Computed values

We ran HSE06-D3(BJ)//r2SCAN+rVV10 on the reaction GeH3* + H* → GeH2* + H2(g) (elimination from an adsorbed fragment; the group's H leaves with the other site's H) at two neighbouring atoms of a step's edge (Si-GeH3 and Si-H) on Si(001)-(2×1):H surface with SB steps of the nonrebonded type, bare only at the reaction site (A = 4.73 nm² per surface cell) (remark: not checked against measurements) and found that its barrier height is 2.29 eV and its backward barrier from an intermediate is 0.18 eV.

We ran HSE06-D3(BJ)//r2SCAN+rVV10 on the reaction SiCl4(g) → SiCl3* + Cl* (dissociative adsorption; SiCl3 goes to the Ge atom and Cl to the Si atom) at the two atoms of one dimer (bare Si and bare Ge) on otherwise hydrogen-covered silicon (001)-(2×1) surface (A = 2.36 nm² per surface cell) (remark: r2SCAN+rVV10 missed its lab check on barriers) and found that its activation barrier relative to the adsorbed state is 0.35 eV, its transition state energy with respect to the isolated reactants is -0.21 eV, its reverse activation barrier E_a(rev) is 2.40 eV and its overall barrier height, largest energy difference between any state and a later, higher one is 0.35 eV.

We ran r2SCAN+rVV10 on the etch step (*O)SiF3 + HF(g) → *OH + SiF4(g) (HF breaking the last Si-O back bond, with a neighbouring group of the surface as the proton's relay; once the site has reacted with 2 HF) on amorphous SiO2 with an OH coverage of 4.1 nm⁻² (four-coordinate silicon site, initial bond distances 1.56, 1.57 and 1.57 Å to fluorine and 1.60 Å to oxygen, 1.45 nm² cell) (remark: this method missed its lab check on barriers; a lower path may exist; one patch of a glass that a learned potential made; one site of one small amorphous model; the surface is metastable, as it has a lower form) and found that its activation barrier relative to the adsorbed state is 0.77 eV, its TS energy relative to separated reactants is 0.11 eV and its E_TS − E_products(ads) is 0.68 eV.

When the reaction Al(iBu)3 → C12H26Al* + H* (by C-H scission; Al(iBu)3 = triisobutylaluminium) on clean (110) facet of Mo (A = 1.54 nm² per cell) is calculated with r2SCAN+rVV10 (remark: this method missed its lab check on barriers; a lower path may exist), the activation energy from the adsorbed state is 0.48 eV and the TS energy relative to separated reactants is -2.56 eV.

When the reaction [C2F3O2]* + HfCp(NMe2)3 → NMe2* + [C2F3O2]Hf(C5H5)(NMe2)2* (HfCp(NMe2)3 = (cyclopentadienyl)tris(dimethylamido)hafnium) at a full inhibitor layer of CF3COOH (bound by CF3COOH → C2O2F3* + ½ H2; 6.3 per nm²) on clean (0001) facet of Ru (A = 1.57 nm² per cell) is calculated with rev-vdW-DF2//r2SCAN+rVV10 (remark: not checked against measurements; a surface atom is drawn up, over an unknown barrier; from a constrained structure, not a true saddle; its electronic state is in doubt; the adsorbed precursor is ionized, so this holds only at about one per cell), the activation energy from the adsorbed state is 8.75 eV.

When the reaction C5H7O2* + H* → Hacac at a full inhibitor layer of acetylacetone (enol) (bound by Hacac + OH* → C5H7O2* + H2O; 2.0 per nm²) on amorphous TiO2 with 4.1 OH/nm² (A = 1.46 nm² per cell) is calculated with ωB97M-V//r2SCAN+rVV10 (remark: r2SCAN+rVV10 missed its lab check on layers' densities and losses; a higher saddle may lie on the way; one patch of a glass that a learned potential made), the activation energy E_a is 0.49 eV.

When the reaction H(g) + SiH2Cl* → SiH2* + HCl(g) (abstraction by a radical) at a surface C atom on otherwise H-covered 4H-SiC(000-1) (a neighbouring C bears H, 0.98 nm² cell) is calculated with RPBE//r2SCAN+rVV10 (remark: r2SCAN+rVV10 missed its lab check on barriers), the energy barrier relative to the adsorbed reactants is 0.33 eV, the E_TS relative to the separated reactants is 0.40 eV, the transition-state energy relative to the adsorbed products is 0.52 eV and the overall barrier height including desorption, max(E_j − E_i) over all states i and later states j is 0.40 eV.

We ran HSE06-D3(BJ)//r2SCAN+rVV10 on the reaction Sn (second layer) + Ge (top layer) → Sn (top layer) + Ge (second layer) (direct exchange between the top two layers; the two bonded atoms swap places directly, with no adatom or vacancy to help) on H-covered Ge(001)-2×1 (A = 2.56 nm² per surface cell) (remark: not checked against measurements) and found that its barrier height is 2.89 eV, its reverse activation barrier E_a(rev) is 2.85 eV and its overall barrier height, largest energy difference between any state and a later, higher one is 2.89 eV.

We ran RPBE//r2SCAN+rVV10 on the etch step SF4(g) → F (on 2 Sr) + F (on 3 Sr and 1 Ti) + SF2 (on 2 O and 2 Sr) (SF4 breaking its S-F bond) on tetragonal SrTiO3(001) (clean, SrO-terminated) (surface area of 1.21 nm² per cell) (remark: not checked against measurements; the path starts from an adduct; the saddle covers only a later part of the step) and found that its activation energy from the initial state is 0.00 eV and its TS energy relative to separated reactants is -2.05 eV.

When the etch step (*N)2(*NH)Si(OH) + HF(g) → (*N)2(*NH)SiF + H2O(g) (HF replacing OH, with a neighbouring group of the surface as the proton's relay) on β-Si3N4(0001) with a mixed termination of 6.0 OH nm⁻² and 6.0 NH nm⁻² (simulation cell of 1.50 nm²) is calculated with r2SCAN+rVV10 (remark: this method missed its lab check on barriers; a higher saddle may lie on the way; the saddle covers only a later part of the step; the surface is metastable, as it has a lower form), the activation barrier relative to the adsorbed reactants is 1.80 eV and the barrier height relative to the separated reactants is 1.21 eV.

We ran ωB97M-V//r2SCAN+rVV10 on the reaction C5H13O3Si* + H2O → C5H14O3Si + OH* at a full inhibitor layer of trimethoxy(propyl)silane (bound by Si(nPr)(OMe)3 + H* → SiC5H13O2* + CH4O; 1.6 per nm²) on amorphous Ta2O5 with 4.7 OH per nm² (1.27 nm² cell) (remark: r2SCAN+rVV10 missed its lab check on layers' densities and losses; one patch of a glass that a learned potential made; the slab has a lower form) and found that its activation energy from the adsorbed state is 1.21 eV, its TS energy relative to separated reactants is 0.71 eV, its ΔE_r for forming the adsorbed products from the non-interacting reactants is 0.08 eV, its ΔE_rxn (separated reactants → separated products) is 1.59 eV and its energy cost of desorbing the volatile by-product is 1.51 eV.

We ran r2SCAN+rVV10 on the reaction O-H* + AlCl3 → O-AlCl2* + HCl (first ligand exchange) on hydroxylated monoclinic HfO2(-111), with 2.3 terminal OH and 2.3 bridging OH per nm² (in-plane supercell area of 1.31 nm²) (remark: this method missed its lab check on barriers; other bonds change too; the saddle covers only part of the step; the saddle may be that of another motion) and found that its activation barrier (from the start of the path) is 0.00 eV, its E_TS relative to the separated reactants is -2.13 eV and its overall barrier height including desorption, max(E_j − E_i) over all states i and later states j is 1.40 eV.

We ran r2SCAN on r2SCAN+rVV10 geometries on the reaction B-O + HF → B-F + H-O of one molecule with one B-O bond in B/P co-doped amorphous silica (3 B and 2 P per 14 Si, Si28B6P4O75 supercell) (at the bond with the lowest TS energy found) (remark: barely checked against measurements; the glass is a bond-switching model; probably about 0.2 eV too low, to judge by coupled cluster on molecules; the molecule may have easier ways to react; the attacked bond doesn't fully break) and found that its barrier height from the molecule's lowest-energy configuration adjacent to the bond is 1.00 eV.

When the reaction O-Sn(OMe)3* + H2O → O-Sn(OH)(OMe)2* + MeOH (co-reactant's ligand exchange; following O-H* + Sn(OMe)4 → O-Sn(OMe)3* + MeOH; the grafted Sn is bonded to one O and one OH of the surface) on amorphous InGaZnO4 with 6.9 OH/nm² (A = 1.16 nm² per surface cell) is calculated with HSE06-D3(BJ)//r2SCAN+rVV10 (remark: r2SCAN+rVV10 missed its lab check on barriers; a higher saddle may lie on the way; one patch of a glass that a learned potential made; the barrier may be largely the molecule's release from another site), the activation barrier relative to the adsorbed state is 1.01 eV, the transition state energy with respect to the isolated reactants is 0.02 eV, the barrier for the back reaction of the adsorbed products is 0.70 eV and the energetic span δE, max(E_j − E_i) with state j after state i, desorption included is 1.20 eV.

When the reaction PH3(g) → PH2* + H* (dissociative adsorption) at two bonded surface atoms (bare Ge and bare Ge) on otherwise H-covered Ge(110) (1.36 nm² cell) is calculated with RPBE//r2SCAN+rVV10 (remark: r2SCAN+rVV10 missed its lab check on barriers), the activation barrier relative to the adsorbed state is 0.85 eV, the transition state energy with respect to the isolated reactants is 0.67 eV and the reverse activation barrier E_a(rev) is 1.45 eV.

We ran ωB97M-V//r2SCAN+rVV10 on the reaction O-H* + MoOCl4 → O-MoCl4(OH)* on amorphous MoO3 with an OH density of 4.1 nm⁻², as a model of native Mo oxide (A = 1.46 nm² per cell) (remark: r2SCAN+rVV10 missed its lab check on barriers; from a constrained structure, not a true saddle; one patch of a glass that a learned potential made) and found that its activation energy from the adsorbed state is 1.63 eV and its TS energy relative to separated reactants is 0.76 eV.

We ran r2SCAN+rVV10 on the reaction Ga(C2H5)3(g) → Ga(C2H5)2* + C2H5* (dissociative adsorption) at the two atoms of one dimer (bare As and bare As) on clean GaAs(001)-c(4×4)β surface (for the centre dimer of a block in a cell of 1.28 nm²) (remark: this method missed its lab check on barriers) and found that its activation barrier relative to the adsorbed state is 1.32 eV, its transition state energy with respect to the isolated reactants is 0.50 eV, its reverse activation barrier E_a(rev) is 2.06 eV and its overall barrier height, largest energy difference between any state and a later, higher one is 1.32 eV.

We ran r2SCAN+rVV10 on the reaction OctSH → C8H17S* + H* (by S-H scission, on the surface's metal atoms; OctSH = 1-octanethiol) on bare TiN(100) (1.78 nm² cell) (remark: this method missed its lab check on barriers; a structure isn't fully relaxed; crowded by its periodic images) and found that its activation energy from the adsorbed state is 0.63 eV and its TS energy relative to separated reactants is -0.88 eV.

When the etch step NF3(g) → 2 F (each on 1 W) + NF (on 1 O) (NF3 breaking its N-F bond) on bare monoclinic WO3(001) (1.08 nm² cell) is calculated with rev-vdW-DF2//r2SCAN+rVV10 (remark: not checked against measurements), the activation barrier relative to the adsorbed state is 0.62 eV, the TS energy relative to separated reactants is 0.31 eV, the barrier height for the reverse reaction is 2.24 eV and the maximum energy climb along the reaction path, from any state to a later one is 0.62 eV.

When the reaction EtOH → C2H5O* + H* (by C-H scission; EtOH = ethanol) on clean (111) facet of Pt (A = 1.07 nm² per cell) is calculated with optB88-vdW//r2SCAN+rVV10 (remark: r2SCAN+rVV10 missed its lab check on barriers; its electronic state is in doubt), the activation energy from the adsorbed state is 0.66 eV and the TS energy relative to separated reactants is -0.04 eV.

We ran HSE06-D3(BJ)//r2SCAN+rVV10 on the reaction In (adatom) + Ge (top layer) → In (top layer) + Ge (adatom) (an adatom's exchange into the top layer) on clean Si(001)-2×1 whose outermost atomic layer is Ge (A = 2.36 nm² per surface cell) (remark: not checked against measurements; its electronic state is in doubt) and found that its barrier height is 1.74 eV and its reverse activation barrier E_a(rev) is 0.51 eV.

When the reaction OH* → O* + H* (decomposition of an adsorbed fragment; the group's H moves to a surface N atom that is three or more bonds from its site, and its O atom bonds to a surface Ga atom that is two bonds from its site) at two bonded surface atoms (Ga-OH and N-H) on otherwise clean GaN(11-20) (1.14 nm² cell) is calculated with HSE06-D3(BJ)//r2SCAN+rVV10 (remark: r2SCAN+rVV10 missed its lab check on barriers), the activation barrier (from the start of the path) is 1.50 eV and the reverse activation barrier E_a,r is 0.11 eV.

We ran r2SCAN+rVV10 on the reaction C2F3O2* → CF3* + CO2 at a full inhibitor layer of CF3COOH (bound by CF3COOH → C2O2F3* + ½ H2; 6.1 per nm²) on clean (111) facet of Cu (A = 1.48 nm² per cell) (remark: this method missed its lab check on layers' densities and losses; other bonds change too) and found that its activation energy E_a is 2.68 eV and its ΔE_rxn to the separated products is 1.24 eV.

When the reaction O-H* + AlMe2(OiPr) → O-AlMe2* + iPrOH (AlMe2(OiPr) = isopropoxodimethylaluminium) on Cu2O(100) with 5.6 bridging OH/nm² (model of native copper oxide) (A = 1.43 nm² per cell) is calculated with rev-vdW-DF2//r2SCAN+rVV10 (remark: r2SCAN+rVV10 missed its lab check on barriers; includes a rearrangement of the surface), the activation energy from the adsorbed state is 0.49 eV.

When the reaction SiH3Cl → SiH3* + Cl* on amorphous Al2O3 with 7.2 OH/nm² (A = 1.11 nm² per cell) is calculated with optB88-vdW//r2SCAN+rVV10 (remark: r2SCAN+rVV10 missed its lab check on barriers; a lower path may exist; includes a surface proton's move; one patch of a glass that a learned potential made; the slab has a lower form), the activation energy from the adsorbed state is 1.24 eV.

We ran optB88-vdW//r2SCAN+rVV10 on the reaction N-H* + HfCp(OMe)3 → N-Hf(C5H5)(OMe)2* + MeOH (HfCp(OMe)3 = (cyclopentadienyl)trimethoxohafnium) on AlN(0001) with 0.75 ML NH2 + 0.25 ML NH3 on the surface Al atoms (A = 1.00 nm² per cell) (remark: r2SCAN+rVV10 missed its lab check on barriers; a lower path may exist; the polar slab has an unscreened field) and found that its activation energy from the adsorbed state is 1.31 eV and its TS energy relative to separated reactants is 0.39 eV.

When the reaction C6H6N* + H2O → aniline + OH* at a full inhibitor layer of aniline (bound by aniline → C6H6N* + ½ H2; 2.0 per nm²) on bare W(110) (1.48 nm² cell) is calculated with r2SCAN+rVV10 (remark: this method missed its lab check on layers' densities and losses; a higher saddle may lie on the way; includes a rearrangement of the surface; the saddle covers only part of the step; the top comes before the co-reactant splits), the activation energy from the adsorbed state is 0.70 eV.

When the reaction Si-O + NH3 → Si-NH2 + H-O of one molecule with one Si-O bond in amorphous phase of Si2N2O (at the bond with the lowest TS energy found) is calculated with rev-vdW-DF2 on r2SCAN+rVV10 geometries (remark: barely checked against measurements; a learned potential made the glass; probably about 0.2 eV too low, to judge by coupled cluster on molecules; the attacked bond doesn't fully break), the barrier height from the molecule's lowest-energy configuration adjacent to the bond is 1.26 eV.